At the a collision-limit estimate on ωB97M(2)//PBE0-D3(BJ) with Lindemann falloff level, the gas-phase reaction CH3CH2C(O)CHCHCCH → CHCCHCHCO + C2H5 (remark: not checked against measurements) shows a decadic logarithm of the maximum rate coefficient in s⁻¹ at 300 °C in 100 Pa of N₂ of -9.0.
According to PBE0-D3(BJ)//ωB97X-D3(BJ), the gas-phase dissociation GaMe(SH) → Ga(SH) + CH3 (remark: not checked against measurements) has a bond dissociation energy at 0 K of 1.20 eV.
At the HSE06-D3//r2SCAN+rVV10 level, CF4 adsorbed on amorphous Al2O3 with 7.2 OH per nm² (coverage 0.90 per nm², intact) (remark: not checked against measurements; one small patch, and a learned potential made the glass; the surface is metastable, as it has a lower form; a bond of the surface opens) shows a ΔE_ads (negative means binding) of -0.29 eV.
According to optB86b-vdW, a bilayer of MoSSe (S-Mo-Se from the bottom) on WSe2 sliding from AbA BcB to AbA CaC stacking (sites lettered from the bottom, anions in capitals, strained to a common lattice) (remark: not checked against measurements) has a cell parameter a of 3.260 Å, a change in the potential step ΔV = V(vacuum above) − V(vacuum below) of 126.0 mV and a switchable 2D sheet polarization (half the size of the change in dipole per area normal to the plane) of 0.558 pC/m.
At the rev-vdW-DF2 level, the elementary step *NH → *H + *N on the Si-terminated tetragonal WSi₂(112) surface (remark: the surface itself rearranges) shows a N-H bond length in the transition state (breaking bond) of 1.55 Å, an imaginary frequency of the transition state (magnitude, rigid slab) of 1213 cm^-1, a net Bader charge of the adsorbate at the transition state of -1.87 e and a ZPE(TS) − ZPE(reactant state) of -0.19 eV.
At the RPBE on r2SCAN geometries level, the recoil ejection of SiF from the surface of (2×1)-reconstructed Si(100) surface with one Cl per dimer atom, of which 5.1 per nm² are then replaced with F (whole SiF group kicked along the outward surface normal, 3 Si–Si bonds to the surface, group's Si atom 1.93 Å below the topmost atom, 1.18 nm² cell, 0 K) (remark: the same calculation in r2SCAN missed its lab check on differences between elements' cohesive energies) shows an E_removal (neutral SiF to infinite separation, unrelaxed) of 5.48 eV.
According to r2SCAN with HSE06 band edges, interstitial Mn in beta-Si3N4 [P63/m] (remark: a lower state may be missing; less sure for a partly filled d or f shell; a charge may not be stable; an unsure finite-size correction; the carriers may be the host's own; the host's gap may be too narrow) has a (3-/4-) transition level above the valence band of 5.57 eV and a (3-/4-) transition level below the conduction band of 0.20 eV.
At the DFT (r2SCAN) level, an O atom (bonded to 1 In and 3 Zn; to 1 In and 2 Zn without the defect; 2.73 Å from the defect) at interstitial H (charge -1; as H on metal; nearest metals In at 1.8 Å, Ga at 2.7 Å, Ga at 2.7 Å, Zn at 2.8 Å and Zn at 2.9 Å) in amorphous InGaZnO_x (In/Ga/Zn molar ratio 1/3/2) (remark: such values missed their lab check; a learned potential made the glass; usually not the lowest form at this charge) shows a C_Q (e²qQ/h) of ¹⁷O of -2.59 MHz and a quadrupolar asymmetry of 0.56.
At the PBEsol + Landauer transport level, the bcc Mo(110) / CrB-type ZrAl(001) junction (stack order bottom → top, 14:5 coincidence-lattice match, strained by at most 2.1%, twist angle 7° between consecutive crystals' close-packed rows) (remark: the same calculation in r2SCAN missed its lab check on sharp joins of pure metals; an idealized interface; a lower structure may exist) shows a specific resistance of 2.22 fΩ m², a mean electron reflection probability for incidence from the lower Mo of 78.3 %, a R̄ (incident from the upper ZrAl) of 40.7 % and an areal Landauer conductance of 0.2682 ×10¹⁵ S/m².
At the ωB97M-V//ωB97X-D3(BJ) level, gaseous HfOCl⁺ (cation of: chlorooxohafnium) shows a multiplicity of the most stable spin state of 1.
At the ωB97M-V/SMD//B3LYP-D4 level, the aqueous cleavage of the Sn-O bond of Sn(OH)3-OIn(OH)2(H2O) (a cluster model of an oxide of In, Ga, Zn or Sn, such as IGZO or ITO) by H3PO4 (3 extra explicit H2O, [etchant] = 1 M, incoming ligand coordinates to the metal first) (remark: this method missed its lab check; the metal has fewer neighbors than in many solids, so may react far more easily than its film; the metal may hold too few waters; ωB97M-V's barriers on metals are below measured ones; forms with a further bridge, which can be much lower, were left out) shows an electronic part (gas phase) of the Gibbs activation barrier at 25 °C of 48.5 kJ/mol, a ΔΔG‡_solv (continuum model, 25 °C) of 19.3 kJ/mol, a zero-point component ΔE_ZPE of the Gibbs activation energy at 25 °C of 0.6 kJ/mol, a thermal correction to ΔH‡ at 25 °C (ZPE not included) of -0.6 kJ/mol and a −TΔS‡ at 25 °C of 0.6 kJ/mol.
According to B3LYP-D4/C-PCM, the second transition state in the aqueous cleavage of the Si-Si bond of Si(SiH3)(OH)2-SiH3 (a cluster model of silicon) by HF with acetic acid (3 further explicit waters, etchant at 1 mol/L, its parts already together, associative path; at this point: Si-Si breaks and 2 H transfers) has a d(Si–Si) for the bond to the leaving group of 3.232 Å and an imaginary frequency magnitude of 81 cm^-1.
At the rev-vdW-DF2//r2SCAN+rVV10 level, the reaction SiMe2(NMe2)2 → SiMe2(NMe2)* + NMe2* (SiMe2(NMe2)2 = bis(dimethylamino)dimethylsilane) on pristine Pt(111) (slab cell with a surface area of 1.07 nm²) (remark: r2SCAN+rVV10 missed its lab check on barriers; its electronic state is in doubt) shows an activation energy from the adsorbed state of 0.99 eV and an ETS relative to the separated reactants of -0.59 eV.
At the HSE06-D3(BJ)//r2SCAN+rVV10 level, the reaction ZnH2* → Zn vacancy + ZnH2(g) at a top Zn atom (originally bonded to 4 F and 1 O) on fluorinated wz-ZnO(101̄0), 11.9 F nm⁻² (A = 1.34 nm² per surface cell) (remark: not checked against measurements; a state may be metastable; the surface is metastable, as it has a lower form) shows a desorption energy (E_des) of the etch product of 1.94 eV.
According to HSE06 ΔSCF on r2SCAN+rVV10 geometries, an O atom (in C2H7HfO3; bonded to C and Hf, and to Hf of the surface; one of 2 alike) of the adsorbed product of the step O-Hf(OMe)3* + H2O → O-Hf(OH)(OMe)2* + MeOH (earlier: Hf(OMe)4 monomer binds at O-H and loses OMe as MeOH) on surface-hydroxylated m-HfO₂(1̄11) (2.3 OH_t and 2.3 OH_br per nm²) (areal coverage of 0.76 per square nanometer) (remark: not checked against measurements; the product may have lower forms) has an O 1s CLS vs. the central O of C–O–Hf in gaseous Hf(OMe)4 of 0.07 eV.
According to ωB97X-D3(BJ), gaseous SiCl3(OtBu)⁺ (doublet, cation of: (tert-butoxy)trichlorosilane) has a center-to-ligand d_min(Si–Cl) of 1.985 Å, a maximum Si–Cl distance (central atom to ligand) of 2.006 Å, a Si–O distance of 1.704 Å, a minimum bond angle θ(Cl–Si–Cl) of 112 degrees, a maximum bond angle θ(Cl-Si-Cl) of 113 degrees and a smallest angle between Si–Cl and Si–O bonds at the same Si atom of 104 degrees.